formula & system & method & remark & N↑ − N↓ in the atom's Voronoi cell [electrons] & p-projected spin magnetization within the atom's PAW sphere [electrons] & d-orbital spin population in the atom's PAW sphere [electrons] \\
\hline
ferroelectric orthorhombic hafnium oxide & complex of substitutional F on the O site and substitutional Sc on the Hf site, charge -1, spin 1/2, on the O site with 3 Hf at a mean 2.10 Å, about C1 symmetry, nucleus: Hf with 7 O at 2.06 to 2.25 Å, 3.44 Å from the atom with the most spin & HSE06 & this charge is never the stable one; the electron may be partly the host's own & 0.061 & 0.001 & 0.050 \\